HSE06@PBE predicts that SnSi5Ge6 in Cm (+1.2% uniaxial strain along [100]) has a calculated smallest direct gap of 0.896 eV.

HSE06@PBE predicts that an atomically thin sheet of Hf2SnS3Se3 (-1.5% biaxial strain in its plane) has a calculated smallest direct gap of 1.763 eV.